Simulation summary

- amorphous InGaZnO4 (cooled at 270 K/ps), Ga atom (bonded to 4 O; 3.78 Å from the defect) at an O vacancy holding one H (charge +1; as H on metal; the missing O was bonded to 2 In, 1 Ga and 1 Zn; nearest metals Ga at 1.8 Å, In at 2.2 Å, In at 2.3 Å, Zn at 2.4 Å and In at 3.6 Å): r²SCAN (remark: not checked against measurements; a learned potential made the glass; without the cell's charged background, about 0.2 eV higher per unit of positive charge; with the core hole its sign may differ) Ga 1s binding energy shift in the initial-state approximation, relative to the Ga mean in the pristine film 0.00 eV, defect-induced initial-state shift in the Ga 1s binding energy of the same atom 0.08 eV